First-principles data

HSEsol gives trigonal Al2BP2As [P3m1, no. 156] (biaxially strained by -0.5% in the (10-10) plane) a calculated Eg (direct) of 2.017 eV.